At the HSE06 level, orthorhombic Rb$_{2}$BeTe$_{2}$ (space group Ibam) shows a calculated least direct gap of 3.37 eV, a calculated band gap with spin-orbit coupling of 3.12 eV and a calculated least direct gap with spin-orbit coupling of 3.18 eV.
According to HSE06, monoclinic Ca$_{2}$MnHfO$_{6}$ (space group P2$_{1}$/c) has a calculated least direct gap of 3.71 eV and a calculated band gap with spin-orbit coupling of 3.68 eV.
According to HSE06, rhombohedral Tl$_{2}$PtTe$_{3}$O$_{12}$ (space group R-3m) has a calculated least direct gap of 3.10 eV, a calculated band gap with spin-orbit coupling of 3.03 eV and a calculated least direct gap with spin-orbit coupling of 3.05 eV.
At the HSE06 level, Cr2Se2ICl (space group Pmm2) shows a calculated least direct gap of 0.99 eV and a calculated band gap with spin-orbit coupling of 0.80 eV.